RPBE run on SrAu2 in Imma, (011) surface (remark: relaxed again into space group P6/mmm, with a volume 14% larger than its try's) finished: ΔE_O (RPBE) = 0.43 eV
r2SCAN run on Ga₃Ta₅ in I4/mcm, #140, (1 1 2)-oriented surface finished: work function φ = 4.16 eV
r2SCAN run on TiZr₃N₄ in Pm3̄m, #221, neutral nitrogen vacancy (V(N)) finished: M_tot(with vacancy) − M_tot(pristine) = 0.00 μ_B
r²SCAN+D4 run on Pt₂CuTe₆ in P3̄1m, #162, (0001)-oriented surface finished: surface energy γ = 0.30 J m-2